Calculated properties

r2SCAN run on CaPd5Te (P4/mmm) finished: magnetization M = 0.00 Bohr magnetons per atom
r2SCAN run on SnZr15Y16O56 (R-3m, rhombohedral) finished: magnetization M = 0.00 Bohr magnetons per atom
the study of doping limits (r2SCAN+rVV10, against HSE06's band edges) run on Cu2HgSiS4 (Pmn21) finished: EC − EF at the n-type doping limit = 0.735 eV, p-type Fermi level limit above Ev = 0.14 eV
r2SCAN run on (100)-oriented Sc16CuGe7Se32 surface (P-43m, cubic) finished: workfunction = 4.83 eV